Calculated properties

Formula	Symmetry	System	Method	Remark	Result
ordered Ga0.5Al1.5O3	P-1	neutral Al vacancy (VAl), Wyckoff 2i, x = 0.2, y = 0.7, z = 0.18, aluminum-rich growth	r2SCAN	-	defect formation enthalpy ΔHf 12.63 eV
HfSiO4	I4_1/amd	N–H defect pair (N_{O}–H_{i})	HSE06	N_O–H_i(+6) may not be converged; the host may rearrange around N_O–H_i(+6)	μ_spin(q = +6) 0 μ_B
NbTiC2(10-11) surface	R-3m	outermost layer half a layer of Ti, subsurface C	r2SCAN	-	mean tensile surface stress (τ11 + τ22)/2 0.1 N/m
In4Ag2La3(20-1) surface	C2/m	outermost layer La, subsurface Ag	r2SCAN	-	work function 2.40 eV